Simulation summary

According to hybrid DFT (HSE06), a pair made of a C-on-Al substitution and a Cl-on-O substitution in alpha-aluminum oxide in R-3c, rhombohedral (charge +1, spin 1/2, about C1 symmetry, nucleus: Cl with 3 Al at 2.13 to 2.27 Å and 1 C at 2.39 Å, part of the defect, 2.39 Å from the atom with the most spin) (remark: the isotropic part lacks core polarization; in a test radical the isotropic part was over 25% off the all-electron value) has a smallest-magnitude principal component of A(³⁵Cl) of 57.4 MHz, an intermediate-magnitude principal value of the ³⁵Cl hyperfine tensor of 57.5 MHz and a largest-magnitude principal value of the ³⁵Cl hyperfine tensor of 76.1 MHz.